Calculated properties

Calculations on monoclinic Rb2TlInTe2 (space group No. 6) with r²SCAN yield a mean separation ⟨d⟩ between rubidium and its 6 closest neighbors of 3.708 Å.
With r²SCAN, we obtain for monoclinic Rb2CaThSe4 (space group No. 10) a mean separation ⟨d⟩ between rubidium and its 6 closest neighbors of 3.469 Å.